alpha-Al2O3 (R-3c), Si on Al's site next to Zn on Al's site, charge +1, spin 1/2, about C1 symmetry, nucleus: O with 3 Al at 1.87 to 1.95 Å and 1 Zn at 1.92 Å, 3.91 Å from the atom with the most spin | HSE | atomic p spin population ρp (PAW sphere): 0.154 electrons
hexagonal boron nitride, substitutional oxygen on the nitrogen site paired with a boron vacancy defect, at the measured lattice, charge -1, spin 1/2, about C2v symmetry, nucleus: O with 2 B at 1.36 to 1.37 Å, part of the defect, 2.71 Å from the atom with the most spin | HSE | atomic p spin population ρp (PAW sphere): -0.001 electrons
wurtzite aluminum nitride, substitutional magnesium on the aluminum site paired with substitutional zinc on the aluminum site, charge 0, spin 1, about Cs symmetry, nucleus: N with 3 Al at 1.86 to 1.89 Å and 1 Zn at 1.93 Å, 3.18 Å from the atom with the most spin, mean of 2 alike | HSE | atomic p spin population ρp (PAW sphere): 0.098 electrons
HZO (Pc), substitutional scandium on the hafnium site, polar orthorhombic phase, Hf and Zr in alternate (001) planes, charge 0, spin 1/2, about C1 symmetry, nucleus: O with 2 Hf at 2.03 to 2.22 Å and 1 Zr at 2.16 Å, 2.58 Å from the atom with the most spin | HSE (remark: a lower, rearranged state exists) | atomic p spin population ρp (PAW sphere): 0.076 electrons
hexagonal germanium dioxide, substitutional yttrium on the germanium site, charge +2, spin 3/2, about C1 symmetry, nucleus: O with 1 Ge at 1.82 Å and 1 Y at 2.39 Å, 2.9 Å from the atom with the most spin | HSE (remark: a lower, rearranged state exists; a state with opposed spins is lower; the ground state is unsure) | atomic p spin population ρp (PAW sphere): 0.732 electrons
hafnon (hafnium silicate), substitutional nitrogen on the oxygen site paired with substitutional phosphorus on the silicon site, charge -1, spin 1/2, about C1 symmetry, nucleus: O with 1 P at 1.55 Å and 2 Hf at 2.24 Å, 2.24 Å from the atom with the most spin | HSE (remark: this charge is never the stable one) | atomic p spin population ρp (PAW sphere): -0.002 electrons
hafnium oxide (Pca21), substitutional silicon on the hafnium site paired with substitutional titanium on the hafnium site, charge +1, spin 1/2, about C1 symmetry, nucleus: O with 1 Si at 1.83 Å and 2 Hf at 2.47 to 2.58 Å, with the most spin | HSE (remark: a lower, rearranged state exists; the electron may be partly the host's own) | atomic p spin population ρp (PAW sphere): 0.617 electrons
monoclinic gallium oxide, substitutional carbon on the oxygen site paired with substitutional carbon on the oxygen site, charge +1, spin 1/2, on the O site with 3 Ga at a mean 1.91 Å and the O site with 3 Ga at a mean 1.91 Å, about Ci symmetry, nucleus: O with 3 Ga at 1.83 to 1.92 Å, 2.9 Å from the atom with the most spin, mean of 2 alike | HSE | atomic p spin population ρp (PAW sphere): 0.009 electrons
m-zirconia, substitutional calcium on the zirconium site, charge -1, spin 1/2, about C1 symmetry, nucleus: O with 3 Zr at 2.05 to 2.22 Å, 2.68 Å from the atom with the most spin | HSE (remark: this charge is never the stable one) | atomic p spin population ρp (PAW sphere): 0.051 electrons
cubic yttrium oxide, substitutional aluminum on the yttrium site paired with hydrogen at an interstitial site, charge 0, spin 1/2, on the Y site with 6 O at a mean 2.28 Å, about C1 symmetry, nucleus: O with 4 Y at 2.25 to 2.29 Å, 2.59 Å from the atom with the most spin | HSE (remark: this charge is never the stable one) | atomic p spin population ρp (PAW sphere): 0.032 electrons
periclase (magnesium oxide), substitutional aluminum on the magnesium site paired with substitutional nitrogen on the oxygen site, charge +1, spin 1/2, about C2v symmetry, nucleus: O with 6 Mg at 2.10 to 2.14 Å, 2.93 Å from the atom with the most spin, mean of 2 alike | HSE | atomic p spin population ρp (PAW sphere): 0.038 electrons
alpha-quartz silica (P3221), substitutional nitrogen on the oxygen site paired with sodium at an interstitial site, charge -1, spin 1/2, about C1 symmetry, nucleus: O with 2 Si at 1.59 to 1.71 Å, 1.71 Å from the atom with the most spin | HSE (remark: this charge is never the stable one) | atomic p spin population ρp (PAW sphere): 0.081 electrons